DFT results

Q: What does HSE06 give for VLiNaKTe<sub>4</sub> (space group I-4, #82)?
A: The computed band gap is 1.25 eV.

Task: estimate the GGA-PBEsol result for HfNbMn<sub>2</sub> intermetallic (space group P4/mmm, #123).
Answer: computed band gap 0.00 eV